Simulation summary

G0W0 with the Bethe-Salpeter equation (from r2SCAN) gives Be<sub>2</sub>CaN<sub>2</sub> in #140 a theoretical optical gap by G0W0 and the Bethe-Salpeter equation of 3.13 eV, an energy of the lowest direct exciton by G0W0 and the Bethe-Salpeter equation of 3.15 eV and a theoretical binding energy of the exciton that the optical gap counts of 0.29 eV.
G0W0 with the Bethe-Salpeter equation (from r2SCAN) gives KHSO4 in P21/c a theoretical optical gap by G0W0 and the Bethe-Salpeter equation of 8.33 eV, an energy of the lowest direct exciton by G0W0 and the Bethe-Salpeter equation of 8.33 eV and a theoretical binding energy of the exciton that the optical gap counts of 1.42 eV.
G0W0 with the Bethe-Salpeter equation (from r2SCAN) gives InCaBr<sub>3</sub> in #63 (remark: estimated for the indirect exciton, with the direct one at 4.78 eV) a theoretical optical gap by G0W0 and the Bethe-Salpeter equation of 4.49 eV.
G0W0 with the Bethe-Salpeter equation (from r2SCAN) predicts that MoBeO<sub>4</sub> in #82 (remark: estimated for the indirect exciton, with the direct one at 4.46 eV) has a theoretical optical gap by G0W0 and the Bethe-Salpeter equation of 4.30 eV.
G0W0 with the Bethe-Salpeter equation (from r2SCAN) gives Li<sub>2</sub>SrMgP<sub>2</sub>O<sub>8</sub> in #147 a theoretical optical gap by G0W0 and the Bethe-Salpeter equation of 8.55 eV, an energy of the lowest direct exciton by G0W0 and the Bethe-Salpeter equation of 8.57 eV and a theoretical binding energy of the exciton that the optical gap counts of 0.90 eV.
G0W0 with the Bethe-Salpeter equation (from r2SCAN) predicts that SrO<sub>2</sub> in #139 has a theoretical optical gap by G0W0 and the Bethe-Salpeter equation of 4.80 eV, an energy of the lowest direct exciton by G0W0 and the Bethe-Salpeter equation of 4.80 eV and a binding energy of the lowest singlet exciton on G0W0's levels of 1.12 eV.
G0W0 with the Bethe-Salpeter equation (from r2SCAN) gives Lu3RhO6 in R-3 a theoretical optical gap by G0W0 and the Bethe-Salpeter equation of 2.17 eV, an energy of the lowest direct exciton by G0W0 and the Bethe-Salpeter equation of 2.17 eV and a theoretical binding energy of the exciton that the optical gap counts of 1.83 eV.
G0W0 with the Bethe-Salpeter equation (from r2SCAN) predicts that Sr2BN2I in P-6m2 (remark: estimated for the indirect exciton, with the direct one at 3.96 eV) has a theoretical optical gap by G0W0 and the Bethe-Salpeter equation of 3.52 eV.
G0W0 with the Bethe-Salpeter equation (from r2SCAN) predicts that Be<sub>2</sub>RbPS in #107 (remark: estimated for the indirect exciton, with the direct one at 3.24 eV) has a theoretical optical gap by G0W0 and the Bethe-Salpeter equation of 3.16 eV.
G0W0 with the Bethe-Salpeter equation (from r2SCAN) predicts that KHSeO<sub>3</sub> in #2 (remark: estimated for the indirect exciton, with the direct one at 5.61 eV) has a theoretical optical gap by G0W0 and the Bethe-Salpeter equation of 5.41 eV.
G0W0 with the Bethe-Salpeter equation (from r2SCAN) gives InNaCs<sub>2</sub>H<sub>6</sub> in #166 (remark: estimated for the indirect exciton, with the direct one at 3.45 eV) a theoretical optical gap by G0W0 and the Bethe-Salpeter equation of 3.27 eV.
G0W0 with the Bethe-Salpeter equation (from r2SCAN) gives Bi<sub>2</sub>SrO<sub>6</sub> in #162 (remark: estimated for the indirect exciton, with the direct one at 2.85 eV) a theoretical optical gap by G0W0 and the Bethe-Salpeter equation of 2.64 eV. As measured, it has an optical gap of 2.0 eV (diffuse reflectance).